| Crystal | Space group | System | Functional | Electron affinity [eV] |
|---|---|---|---|---|
| ZrSnS₄ (zirconium tin sulfide) | P2/m, No. 10 | 2D slab, N = 3 layers | PBE+D3(BJ) | 6.39 |
| SnO2 | - | (001) film, about 8 Å thick, with Si for the outermost Sn | PBE | 7.28 |
| PbF₂ (lead fluoride) | Fm-3m, No. 225 | (111) facet, 3.5 Å slab | rSCAN | 3.23 |
| Pb₅Se₂Te₃(010) slab | C2/m, No. 12 | 12.6 Å slab | PBEsol | 3.66 |
| In2GaAs3 | Cc | (010) surface, 12.6 Å film | r²SCAN | 4.10 |
| antifluorite Li₂S(110) slab | Fm-3m, No. 225 | 6.0 Å slab | rSCAN | 2.07 |
| InY₂AlN₄ (indium yttrium aluminum nitride) | P3m1, No. 156 | (11-20) facet, 5.4 Å slab | RPBE | 2.38 |
| PtHf₄S₈TeSe | - | 2D slab | HSE06 | 4.76 |
| SnSiO₄(010) slab | Cmmm, No. 65 | 9.7 Å slab | PBEsol | 5.66 |
| Mg₂BrCl₃ | - | 2D slab | rSCAN | 2.68 |
| GeSiN₂O(010) slab | Cm, No. 8 | 7.5 Å slab | r²SCAN | 4.62 |
| ScGaAlN₃ (scandium gallium aluminum nitride) | Imm2, No. 44 | (010) facet, 6.6 Å slab | PBE | 2.63 |
| Al₂CO(11-20) slab | R3m, No. 160 | 6.5 Å slab | PBE | 4.59 |
| Ga₂NAs(100) slab | Pmn2₁, No. 31 | 7.1 Å slab | PBEsol+D3(BJ) | 4.01 |
| CuPt-ordered In₂AsSb(11-20) slab | - | 6.7 Å slab | WC | 4.39 |
| Ge₂N₂O(010) slab | Cmc2₁, No. 36 | 11.7 Å slab | HSE06@PBE | 4.62 |